According to GGA-PBEsol, a neutral vacant Se site (VSe) in AuCs5O2Se in P4/mmm (36 atoms per supercell) has a calculated maximum bandgap in the neighbourhood of the Fermi energy of 0.685 eV and a calculated HOMO-LUMO gap of 0.031 eV. According to vdW-DF, Nb3Au2 in I4/mmm has a density of electronic states g(E) within roughly 0.4 eV on either side of the Fermi level of 0.670 states/eV per atom.